compound & symmetry & case & method & remark & result \\
\hline
Ni2Al3 & P-3m1 & randomly placed F atoms on Ni sites, 6.0 per 100 lattice sites, or 15% of the Ni sites & DFT (PBEsol) & many defects may have changed form on relaxing & shortest F–F distance 2.38 Å; shortest F–Ni distance 2.97 Å; shortest F–Al distance 1.77 Å; shortest Ni–Ni distance 2.60 Å; shortest Ni–Al distance 2.27 Å; shortest Al–Al distance 2.53 Å \\
zirconium trialuminide & I4/mmm & fluorine atoms inserted at random interstitial positions, Strukturbericht D023, 5.8 defects/100 lattice sites & DFT (PBEsol) & - & shortest F–F distance 2.21 Å; shortest F–Zr distance 2.21 Å; shortest F–Al distance 1.82 Å; shortest Zr–Zr distance 3.86 Å; shortest Zr–Al distance 2.70 Å; shortest Al–Al distance 2.50 Å \\